With SevenNet-l3i5 (machine-learned potential), we obtain for an ultrathin sheet of Mg₄IBr₇ (remark: doubtful: the cell and its end members may not have kept one structure) a mixing energy relative to isostructural MgI₂ and MgBr₂ sheets of 6.274 meV per atom.